Calculated properties

## wurtzite CdTe (P63mc)
PBEsol results
compression modulus: 42 GPa
measured: CdTe (cubic ZnS type, F-43m): bulk modulus = 42 GPa (mean cation polyhedral modulus, equals crystal's by symmetry)

## BaBi2 (Fd-3m, No. 227)
MACE-MPA-0 (machine-learned potential) results
remark: without LO-TO splitting
ω_max(Γ): 98 cm-1

## ScAg2InS4 (P2/m, No. 10), at the lattice parameters of ScAg2BiS4
r2SCAN results
onset of the high-absorption region (α ≥ 10/μm): 2.009 eV
reflectivity at 589 nm: 30.98 %
real part of the complex refractive index at 589 nm: 3.422
imaginary part of the refractive index at 589 nm: 0.527
real part of the complex refractive index at 193 nm: 1.626
imaginary part of the refractive index at 193 nm: 1.665

## Y3Ge7 (Cmmm)
PBEsol results
atomic volume: 19.9 Å^3/atom

## MgTaPd6 (P4/mmm, No. 123)
EAM (force field) results
atomic volume: 16.0 Å^3/atom

## Ti2Si (I4/mcm, No. 140), at the lattice parameters of V2Si
PBEsol results
density of electronic states g(E) within roughly 0.2 eV on either side of the Fermi level: 0.472 states/eV per atom

## Mo2Re2S3Te5 (P3m1, No. 156)
LDA results
calculated electronic band gap: 0.00 eV

## Se2S (C2)
r2SCAN+D3(BJ) results
remark: doubtful
CBM effective mass: 0.33 m₀

## RbSbF4 (C2, No. 5), at the lattice parameters of CsSbF4
mTASK results
calculated smallest valence-to-conduction band gap at the same k-point: 6.351 eV

## BaPbAu2As2 (P-3m1, No. 164)
HSE06 results
calculated electronic band gap: 0.00 eV

## Ca2OF2 (P-3m1, No. 164)
PBEsol results
atomic volume: 13.5 Å^3/atom

## ZrTiSe2Te2 (P3m1, No. 156)
r2SCAN+D3(BJ) results
density of electronic states g(E) within roughly 0.2 eV on either side of the Fermi level: 0.267 states/eV per atom